lanthanum(III) selenide (La2Se3) [P21/m], (100) surface plane, 8.2 Å film; OFR2; theoretical E_gap 1.56 eV; vs measured: bulk La2Se3 (I-43d): band gap = 2.3 eV
PdSn5 [Fmmm], gallium dopant on a tin site (site 1 of 3), 1 in 20; AM05; average DOS within approximately ±0.4 eV of the Fermi level 0.430 states/eV per atom
Pd4CuGaAs [P4/mmm], neutral Pd-on-Ga antisite, 28-atom cell; r2SCAN+D3(BJ)-ATM; average DOS within approximately ±0.4 eV of the Fermi level 0.341 states/eV per atom
Al2In3N8Sc3 [P3m1], neutral vacancy on the indium sublattice, 32-atom cell, from the pure elements; MACE-MPA-0 (machine-learned potential); energy of formation 4.29 eV
CsCl-type cesium hydride, (110) surface plane, 10.5 Å film; DFT-HSE06 (remark: doubtful: the cell, or its vacuum, may be too small for this result); conduction band minimum below the vacuum level 0.66 eV
MgS4TeZn4 [R3m], arsenic dopant on a sulfur site (site 3 of 4), 1 in 16; DFT-PBEsol (remark: doubtful); total spin moment ms of the cell 0.344 μ_B; largest on-site spin moment 0.034 μ_B
BaO3Ta [Pm-3m]; DFT-PBEsol; average DOS within approximately ±0.4 eV of the Fermi level 0.228 states/eV per atom; Hill shear modulus 97.06 GPa; Hill-averaged Young's modulus 250.2 GPa; elastic stiffness constant C11 386.6 GPa; elastic stiffness constant C12 102.5 GPa; elastic stiffness constant C44 74.90 GPa
BaInP [Pnma], (100) surface plane, 3.8 Å film; r2SCAN+SOC (remark: doubtful: it includes the strain energy of another functional's geometry); surface formation energy 0.56 J/m²